At the rMS-RPBEl level, Ru2Ge (space group P63/mmc) shows a net magnetic moment of 0.34 μB per atom.

At the DFT-PBEsol level, CeIrSn3 (space group I4mm) (on the lattice of CeIrGe3) shows a net magnetic moment of 0.10 μB per atom.

At the HSEsol level, O2SeSm2 (space group P-3m1) shows a net magnetic moment of 2.00 μB per atom.

At the DFT-HSE06 level, NiPt2Zn (space group I4/mmm) (ferromagnetic (110) planes stacked antiferromagnetically) shows a net magnetic moment of 0.00 μB per atom.

At the r2SCAN+rVV10 level, PtNi7 (space group P-6m2) (+2.4% biaxial strain in the (0001) plane, other dimensions held) shows a net magnetic moment of 0.74 μB per atom.

At the DFT (LDA) level, Mn3Pt (space group P-4m2) ((100) in-plane biaxial strain of +4.5%) shows a net magnetic moment of 0.00 μB per atom.

At the DFT-PBEsol level, B20 MnSi ((110) in-plane biaxial strain of -1%) shows a net magnetic moment of 0.44 μB per atom. Measurements on unstrained MnSi (P213) find a saturation moment per atom of 0.2 μB (below Curie temperature).

At the DFT-HSE06 level, CoP2U (space group P4/nmm) (+3% [001] uniaxial strain, lateral dimensions fixed) shows a net magnetic moment of 0.75 μB per atom.